r2SCAN on HSE06 geometries run on monoclinic hafnia, pair made of a W-on-Hf substitution and a Si-on-Hf substitution (WHf–SiHf), charge -2, spin 1, about C1 symmetry, nucleus: O with 3 Hf at 2.07 to 2.12 Å, 3.84 Å from the atom with the most spin (remark: may be spin-contaminated) finished: quadrupolar coupling constant χ of oxygen-17 = 0.90 MHz, atomic spin population (Voronoi partitioning) = -0.050 electrons